Computed values

r2SCAN gives Ba<sub>2</sub>AcTaO<sub>6</sub> [C2/m] an E<sub>form</sub> of -3.33 eV atom⁻¹.
r²SCAN+rVV10 predicts that CsNbMo<sub>2</sub>S<sub>3</sub> [P2<sub>1</sub>/m] has an E<sub>form</sub> of -0.98 eV atom⁻¹.